Computed values

FeAu4 (I4/mmm) by PET-OMat-S (machine-learned potential) => bulk modulus 134 GPa
Zn5CdS5Se (No. 8), neutral interstitial sulfur, 36-atom cell, chemical potentials of the pure elements by HSE06 => defect formation energy 1.8 eV
Sn2Ag5Au5 (No. 12) by LDA => density of states within about 0.4 eV of the Fermi level 0.292 states/eV per atom
KCdN3O6 (R3), Sr substituting for K, 1 in 4 by HSE06 => calculated widest gap near the Fermi level 3.191 eV, calculated gap between filled and empty levels 0.141 eV, net spin moment of the cell 1 μB, largest spin moment on one atom 0.134 μB
SrLa2RuO6 (R-3) by r2SCAN+D3(BJ) => largest spin moment on one atom 1.340 μB
Sr4In2Au6Sn7Ge (I-42m) by PBEsol => energy of formation -0.5 eV/atom
YMg2 (No. 141), (001) slab, 6.9 Å thick film by HSE06 (remark: doubtful: it includes the strain energy of another functional's geometry) => surface energy 0.8 J/m2
InPd2La2 (No. 127) by r²SCAN => lattice constant a 7.944 Å, lattice constant c 3.939 Å
Ga2Se2Te (I41md), S substituting for Se, 1 in 12 by DSH => calculated widest gap near the Fermi level 3.046 eV, calculated gap between filled and empty levels 3.046 eV
Mg2ZrIr3 (P2/m), Hf substituting for Zr, 1 in 8 by LDA => density of states within about 0.4 eV of the Fermi level 0.318 states/eV per atom
InRuMg2 (No. 194), tin incorporated on the indium sublattice, substitution level 1/8 by HSE06 => density of states within about 0.4 eV of the Fermi level 0.421 states/eV per atom
Au6La5Sr (No. 65), (010) slab, 7.9 Å thick film by PBEsol => surface energy 0.9 J/m2